Computed values

Ba3As3P3N8O6 [P1]; r²SCAN (remark: doubtful); orientationally averaged effective hole mass (harmonic average): 1.760 m0
MgHgZn2Se4 [No. 115]; AM05; orientationally averaged effective hole mass (harmonic average): 0.218 m0
Pb3ZnSn2S6 [No. 12]; GGA-PBEsol; orientationally averaged effective hole mass (harmonic average): 0.138 m0; shear modulus (VRH average): 21.30 GPa; aggregate Young's modulus Y (VRH): 55.09 GPa; Voigt-Reuss-Hill Poisson ratio ν_VRH: 0.293; longitudinal wave speed cL in a polycrystal: 3.328 km s⁻¹
MgGe2S2Se [No. 139]; MGGAC; orientationally averaged effective hole mass (harmonic average): 0.124 m0; median ħω of optical transitions: 2.787 eV
B5P2As2Sb [No. 160]; LDA; orientationally averaged effective hole mass (harmonic average): 0.306 m0
Na2YScSeS3 [Pm]; HSE; orientationally averaged effective hole mass (harmonic average): 0.508 m0; shear modulus (VRH average): 32.30 GPa; aggregate Young's modulus Y (VRH): 79.45 GPa; maximum zone-centre vibrational frequency of the computational cell: 304.2 1/cm; ΔE_mix vs. P2/m Na2YScSe4 and P2/m Na2YScS4: 2.328 meV/atom; Voigt-Reuss-Hill Poisson ratio ν_VRH: 0.230
TaPtAl [F-43m]; mBEEF; orientationally averaged effective hole mass (harmonic average): 0.189 m0
LuInTa2O8 [No. 8]; LDA; orientationally averaged effective hole mass (harmonic average): 4.286 m0
In2SiGeS6 [Cm]; HSE06+D3(BJ); orientationally averaged effective hole mass (harmonic average): 0.794 m0; shear modulus (VRH average): 18.80 GPa; aggregate Young's modulus Y (VRH): 48.58 GPa; maximum zone-centre vibrational frequency of the computational cell: 581.2 1/cm; ΔE_mix vs. C2/m InGeS3 and C2/m InSiS3: 2.407 meV/atom; Voigt-Reuss-Hill Poisson ratio ν_VRH: 0.292
SrAlGaPo4 [No. 23]; r²SCAN+rVV10; orientationally averaged effective hole mass (harmonic average): 0.197 m0
FrK3F4 [No. 65]; GGA-PBEsol (remark: doubtful); orientationally averaged effective hole mass (harmonic average): 2.553 m0
CuAlW2O8 [C2/c]; HSEsol (remark: doubtful); orientationally averaged effective hole mass (harmonic average): 3.344 m0